Calculations on the inclusion of four hexagonally stacked layers on (111) in GaAs in F-43m (both faces together) with HSE06 on r2SCAN geometries (remark: not checked against measurements) yield a fault energy of 93.4 mJ/m².
With r2SCAN+rVV10, we obtain for the reaction Si-O + H2O → Si-OH + H-O of one molecule with one Si-O bond in La$_2$Si$_2$O$_7$ with an amorphous structure (at one 1.61 Å bond picked for a low transition state, with the attacked Si bonded to 4 O, and the leaving O to 1 Si and 2 La at angles of 115° and 144° to the bond, at the transition state) (remark: a learned potential made the glass; other bonds change too; the highest of 2 saddles; the attacked bond doesn't fully break) a Bader charge of the attacked Si of 3.19 e, a Bader charge of the leaving O of -1.45 e, a Bader charge of the molecule's O of -1.35 e and a Bader charge of the transferred H of 0.63 e.